DFT results

Q: What does r2SCAN+SOC give for NbPt2Pd6 [C2/m]?
A: The N(E) within ~0.2 eV of EF is 0.798 states/eV per atom.

Q: What does PBEsol give for the (100) surface of Bi2CuO4 [I4/mmm] (3.9 Å film)?
A: The N(E) within ~0.2 eV of EF is 0.289 states/eV per atom.

Q: What does HSE06 give for a (100) thin film of AlZn2Y2 (about 10 Å thick (on the ordered crystal's own axes), with Sc for the outermost Y)?
A: The N(E) within ~0.2 eV of EF is 0.698 states/eV per atom.

Q: What does LDA+U give for the (100) surface of TiVO4 [I41md] (9.7 Å film)?
A: The N(E) within ~0.2 eV of EF is 0.133 states/eV per atom, the spin polarisation in the vicinity of the Fermi level is 99.43 % and the largest on-site spin moment is 1.738 Bohr magnetons.

Q: What does r2SCAN give for a (100)-oriented RhTi2Si2 surface [P4/mbm] (9.1 Å film)?
A: The N(E) within ~0.2 eV of EF is 0.525 states/eV per atom.

Task: estimate the HSE06 result for the (100) surface of Ba3Ge4 [Immm] (10.6 Å film).
Answer: N(E) within ~0.2 eV of EF 0.294 states/eV per atom

Q: What does HSE06 give for a (100)-oriented RhRu5 surface [C2/m] (9.4 Å film)?
A: The N(E) within ~0.2 eV of EF is 0.870 states/eV per atom.

Task: estimate the optPBE-vdW result for a (010)-oriented RuHf2Si2 surface [C2/m] (8.0 Å film).
Answer: N(E) within ~0.2 eV of EF 0.831 states/eV per atom

Task: estimate the r2SCAN result for the (001) surface of RuRh2 [I4/mmm] (5.7 Å film).
Answer: N(E) within ~0.2 eV of EF 1.279 states/eV per atom

Q: What does HSE06 give for a (11-20)-oriented In3AgLa2 surface [P3m1] (7.3 Å film)?
A: The N(E) within ~0.2 eV of EF is 0.695 states/eV per atom.

Q: What does r2SCAN give for Pd2Co3Fe5 [P4/mmm]?
A: The N(E) within ~0.2 eV of EF is 0.523 states/eV per atom, the spin polarisation in the vicinity of the Fermi level is -53.38 % and the largest on-site spin moment is 3.364 Bohr magnetons.

Task: estimate the r2SCAN result for a (010)-oriented AgW7 surface [Cmmm] (11.1 Å film).
Answer: N(E) within ~0.2 eV of EF 0.676 states/eV per atom

Q: What does r2SCAN give for a (010)-oriented ordered Ta0.5Nb0.5W3 surface [Imm2] (9.0 Å film)?
A: The N(E) within ~0.2 eV of EF is 0.602 states/eV per atom.

Task: estimate the r2SCAN result for a (110) thin film of PdPtSc2 (about 9 Å thick, with Li for the outermost Pd).
Answer: N(E) within ~0.2 eV of EF 0.846 states/eV per atom

Task: estimate the r2SCAN result for AlCu2PtSc4 [R-3m].
Answer: N(E) within ~0.2 eV of EF 0.670 states/eV per atom

Q: What does HSE03 give for a (001)-oriented TaZrSi surface [I4/mmm] (7.3 Å film) (remark: doubtful)?
A: The N(E) within ~0.2 eV of EF is 0.486 states/eV per atom.

Q: What does r2SCAN+SOC give for TiZr2HfN4 [P4mm]?
A: The N(E) within ~0.2 eV of EF is 0.361 states/eV per atom.

Task: estimate the HISS result for a (100)-oriented Fe2YBSi surface [I4mm] (3.7 Å film).
Answer: N(E) within ~0.2 eV of EF 0.343 states/eV per atom and largest on-site spin moment 2.852 Bohr magnetons

Task: estimate the HSE03 result for a two-dimensional (2D) nanosheet of Mo2Ti2NbS10 [Cm] (2 layers).
Answer: N(E) within ~0.2 eV of EF 0.365 states/eV per atom

Q: What does r2SCAN+rVV10 give for the (001) surface of BaNiGe [Cmce] (7.7 Å film)?
A: The N(E) within ~0.2 eV of EF is 0.733 states/eV per atom.

Q: What does r2SCAN give for a (110)-oriented Zn4Pd5Sc surface [P4/mmm] (9.0 Å film)?
A: The N(E) within ~0.2 eV of EF is 0.322 states/eV per atom.

Task: estimate the HSE06 result for the (111) surface of Fe [Fm-3m] (5.9 Å film) (remark: doubtful: the run may have ended in a false, metastable or unconverged electronic or spin state).
Answer: N(E) within ~0.2 eV of EF 0.625 states/eV per atom, spin polarisation in the vicinity of the Fermi level -55.97 % and largest on-site spin moment 3.066 Bohr magnetons

Q: What does BEEF-vdW give for a (110)-oriented InZnCaBa surface [F-43m] (5.5 Å film)?
A: The N(E) within ~0.2 eV of EF is 0.931 states/eV per atom.

Q: What does HSE06 give for the (001) surface plane of In2Se (indium(I) selenide) [Cmcm] (15.0 Å film)?
A: The N(E) within ~0.2 eV of EF is 0.146 states/eV per atom.

Q: What does PBEsol give for Ni4CoFe [Pmm2]?
A: The N(E) within ~0.2 eV of EF is 1.036 states/eV per atom, the spin polarisation in the vicinity of the Fermi level is -67.56 %, the shear modulus (VRH average) is 110.4 GPa, the Hill-averaged Young's modulus is 284.7 GPa, the largest on-site spin moment is 2.654 Bohr magnetons and the νH is 0.289.

Q: What does BEEF-vdW give for CaMg5Ga2 [Immm]?
A: The N(E) within ~0.2 eV of EF is 0.383 states/eV per atom.

Q: What does r2SCAN give for a (010)-oriented HfSc5N6 surface [C2/m] (14.2 Å film)?
A: The N(E) within ~0.2 eV of EF is 0.184 states/eV per atom.

Task: estimate the BEEF-vdW result for the (110) surface of MnCo4 [I4/m] (11.6 Å film).
Answer: N(E) within ~0.2 eV of EF 1.157 states/eV per atom, spin polarisation in the vicinity of the Fermi level -63.89 % and largest on-site spin moment 3.247 Bohr magnetons

Task: estimate the HSE12s result for a (110)-oriented GaZr2Y surface [Cmcm] (8.3 Å film).
Answer: N(E) within ~0.2 eV of EF 0.843 states/eV per atom

Q: What does PBEsol give for a (010)-oriented GaY3Se2 surface [Immm] (14.4 Å film)?
A: The N(E) within ~0.2 eV of EF is 0.291 states/eV per atom.

Task: estimate the r2SCAN+D3(BJ) result for a (11-20)-oriented SnAgNb4C2 surface [P-6m2] (7.9 Å film).
Answer: N(E) within ~0.2 eV of EF 0.565 states/eV per atom

Q: What does PBEsol give for a (110)-oriented AgIrZrSc surface [F-43m] (7.0 Å film)?
A: The N(E) within ~0.2 eV of EF is 0.747 states/eV per atom.